DFT results

tetragonal TiHfCN [P4/mmm] / GGA-PBE / lattice constant a: 3.137 Å / lattice constant c: 4.493 Å / density: 9.476 g/cm³ / mean distance to the nearest neighbour: 2.219 Å / shortest distance between two atoms: 2.219 Å
rhombohedral CdSnGe2Te2 [R3m] / PBE+D3(BJ) / lattice constant a: 4.191 Å / lattice constant c: 35.63 Å / density: 5.806 g/cm³ / mean distance to the nearest neighbour: 2.690 Å / mean spacing of the layers: 11.88 Å
tetragonal InAlBi2 [P-4m2], Si_{Al}, site fraction 1/8 / GGA-PBEsol / lattice constant a: 4.617 Å / lattice constant c: 6.559 Å / mean distance from the doped site to its 4 nearest neighbours: 2.731 Å / change in volume per atom: 0.178 %
tetragonal Ru8CuAl7 [I4/mmm], In_{Al} (site 2 of 3), site fraction 1/14 / r²SCAN / lattice constant a: 8.475 Å / lattice constant c: 5.978 Å / mean distance from the doped site to its 8 nearest neighbours: 2.659 Å / change in volume per atom: 1.698 %